Simulation summary

Task: estimate the r²SCAN result for an O monovacancy (V_O) in rutile GeO2 (P42/mnm) (charge 0, atom: Ge with 5 O at 1.90 to 1.94 Å, 1.8 Å from the defect) (remark: the vacancy's electrons may be shared out unevenly).
Answer: Bader charge of Ge (ground state) 1.99 e and change in the Bader charge of Ge (from the perfect crystal) -0.59 e

Task: estimate the r²SCAN result for a F–O defect pair (F_i–O_i) in diamond-cubic Ge (at the experimental lattice parameters, charge state +1).
Answer: Bader charge of Ge (one atom 1.3 Å from the defect's centre) 0.95 e, Bader charge of Ge (one atom 2.2 Å from the defect's centre) 0.40 e, Bader charge of Ge (mean over 2 atoms 3.1 Å from the defect's centre, the lower in value of 2 sorts there) -0.02 e, Bader charge of Ge (one atom 3.1 Å from the defect's centre, the higher in value of 2 sorts there) 0.52 e, Bader charge of Ge (mean over 2 atoms 3.4 Å from the defect's centre) 0.01 e and Bader charge of Ge (one atom 3.7 Å from the defect's centre) 0.05 e